Calculated properties

Calculations on the appearance of Br⁺ from gaseous SnBrI3 under electron impact (co-products: SnI3 + 2 e⁻) with B2GP-PLYP-D3(BJ)//ωB97X-D3(BJ) (remark: not checked against measurements) yield a minimum energy thermochemically required for the reaction at 0 K of 14.51 eV.
With PBEsol + Boltzmann transport with a constant mean free path, we obtain for LiCa2Si3 (space group Pnnm) (r2SCAN structure, axes c < a < b) (remark: the same calculation in r2SCAN missed its lab check; so anisotropic that a polycrystal's value can lie far from the mean; numerically unsure, as it hardly conducts in one direction) an apparent carrier concentration from the magnitude of the mean Hall coefficient at 295 K of 0.729 ×10²² cm⁻³.
Calculations on V_{B}–H_{i} in h-BN (experimental lattice parameters, q = -1, point group C_2v) with DFT (r2SCAN) yield a length of the defect's H-N bond of 1.021 Å, a d(H···N) from the defect H to the closest acceptor it faces of 1.859 Å and a net spin magnetic moment of 1 μB.
With hybrid DFT (HSE06), we obtain for S on O's site in beta-Ga2O3 (space group C2/m) (on the 4i site with 3 Ga neighbours at a mean 1.91 Å) (remark: a further charge may be stable) an upper limit of the stable charge-state range of 6 e and a minimum stable charge q_min of 0.00 e.